DFT results

* Be2GeS4 (I-4): DFT (r2SCAN) mean atomic volume 17.5 Å^3/atom
* Tl₂Ag₂HgZn₃As₄Se₁₂ (#1): DFT (r2SCAN) mean atomic volume 28.7 Å^3/atom
* Ca₃InO (#221): DFT (r2SCAN) mean atomic volume 23.0 Å^3/atom
* kesterite Ag₂ZnSnTe₄: r2SCAN+rVV10 mean atomic volume 31.6 Å^3/atom